Simulation summary

wurtzite gallium mononitride [P6_3mc], W interstitial defect (W_i), charge +1, spin 1/2, about Cs symmetry, nucleus: Ga with 4 N at 1.93 to 1.96 Å, 4.01 Å from the atom with the most spin, mean of 2 alike; PBEsol on HSE06 geometries (remark: the isotropic part lacks core polarization); isotropic hyperfine parameter a(⁶⁹Ga) -7.91 MHz; ⁶⁹Ga anisotropic hyperfine parameter b (A∥ = a + 2b) 1.01 MHz